Computed values

A (0001) film of NbC (about 9 Å thick, with Ta for the outermost Nb) was studied in DFT (PBE), where its theoretical bandgap energy equals 0.0 eV.

The (110) surface of AlInN2 [P4/mmm] (6.6 Å film) was studied in DFT (PBEsol), where its theoretical bandgap energy equals 0.2 eV. Experiment gives Al0.5In0.5N (alloy, wurtzite, P63mc) an optical gap of 2.56 eV (film, sputtered on sapphire, degenerate n-type 10^20-10^21 cm-3, Burstein-Moss shifted).